Simulation summary

La atom dissolved interstitially in amorphous Si3N4, E_F = E_g/2 above the VBM | PBEsol on r²SCAN geometries (remark: not checked against measurements; a learned potential made the glass; the guest binds to a flaw of the glass in some cells) | energetically favoured charge state 1 e
Cs atom dissolved interstitially in amorphous InGaZnO4, E_F = E_g/2 above the VBM | PBEsol on r²SCAN geometries (remark: not checked against measurements; a learned potential made the glass) | energetically favoured charge state 1 e
an extra K atom in amorphous WO3, Fermi level at mid-gap | HSE06 on r²SCAN geometries (remark: not checked against measurements; a learned potential made the glass) | energetically favoured charge state 1 e
GaAs (F-43m), Ga vacancy at the Ga core of the 90° Shockley partial, Burgers vector 1/6⟨112⟩, line along ⟨110⟩, glide plane (111), core structure: glide set, with the double-period reconstruction, one defect per 16.0 Å of line | HSE06 on r²SCAN geometries (remark: not checked against measurements) | equilibrium charge state q at the dislocation core for E_F = E_VBM + E_g/2 1 e | most stable charge state in the bulk with the Fermi level at mid-gap -2 e | charge transition level ε(+3/+1) in the bulk, relative to the VBM 0.19 eV | charge transition level ε(+1/-2) in the bulk, relative to the VBM 0.51 eV | charge transition level ε(-2/-3) in the bulk, relative to the VBM 0.71 eV